| formula | system | theory | remark | result |
|---|---|---|---|---|
| the reaction 7 AlH3(N(CH3)3)(g) + 3 [CuI]3(g) → Cu9Al4(s) + 3 AlI3(g) + 7 N(CH3)3(g) + 21/2 H2(g) | - | RPBE//rev-vdW-DF2 | this method missed its lab check, putting depositions too far uphill | ZPE-uncorrected reaction energy (electronic energies only) -8.95 eV; Gibbs free energy of reaction at 200 °C and 1 bar partial pressure of each gas -14.84 eV; Gibbs free energy of reaction at 300 °C and 1 bar partial pressure of each gas -15.97 eV; Gibbs free energy of reaction at 400 °C and 1 bar partial pressure of each gas -17.12 eV |
| gallium zinc oxide (amorphous, 1 Ga per 2 Zn) | O atom (neighbours Zn at 1.94 Å (which has 4 O), Ga at 1.95 Å (5 O), Zn at 2.00 Å (5 O), Zn at 2.06 Å (5 O)), sample 3, generated by quenching, no defect introduced, smeared by 1 eV, energy axis anchored to the peak position measured for ZnO | r2SCAN with half a core hole | not checked against measurements; a learned potential made the glass | O K-edge absorption cross section at the 1st of 2 peaks 1.25 Mb; O K-edge XAS peak cross-section (peak 2 of 2) 0.90 Mb |
| As vacancy–H complex in the interface region of Al₂O₃ on the Ga-terminated (001) surface of GaAs | 1.7 Å into the GaAs from interface 1, its upper cation-terminated (001) face against Al₂O₃ | TASK | one site in one model; a metastable level in HSE06; includes a wider rearrangement of the stack; its depth differs with its charge; the same calculation in HSE06 missed its lab check | -1/-2 trap level above the GaAs valence band edge 0.45 eV |
| amorphous In-Ga-Zn oxide (In:Ga:Zn = 2:1:3) | O atom (bonded to 1 In, 2 Ga and 1 Zn; 3.53 Å from the defect) at an O vacancy (charge 0; the missing O was bonded to 1 In, 1 Ga and 2 Zn; nearest metals Zn at 1.6 Å, Zn at 1.6 Å, In at 2.0 Å, Ga at 2.3 Å and Zn at 3.3 Å) | LAK on r2SCAN geometries | such values missed their lab check; a learned potential made the glass; the sign means little, as η is near 1 | ¹⁷O quadrupolar coupling constant C_Q -2.09 MHz |